DFT results

formula, space group, method, Vzz at the Na nucleus [×10²¹ V/m²], Vzz at the Li nucleus [×10²¹ V/m²], Li quadrupolar asymmetry parameter ηQ, magnitude of the Li quadrupole coupling constant [MHz], highest pure quadrupole resonance frequency of lithium [MHz], Vzz at the Ti nucleus [×10²¹ V/m²]
cubic TiLi3NaS4, P-43m, r2SCAN meta-GGA, 0.00, -0.047, 0.00, 0.046, 0.023, 0.00